{"formula": "boron nitride (BN)", "sg": "F-43m", "case": "vanadium dopant on a boron site, charge +1, spin 1/2, about D2d symmetry, nucleus: B with 4 N at 1.56 to 1.57 Å, 3.62 Å from the atom with the most spin, mean of 4 alike", "xc": "r2SCAN on HSE06 geometries", "remark": "in a test radical the isotropic part was over 25% off the all-electron value", "¹¹B Fermi contact term A_iso [MHz]": 0.23, "dipolar hyperfine coupling T of ¹¹B (A∥ = a_iso + 2T) [MHz]": 0.60}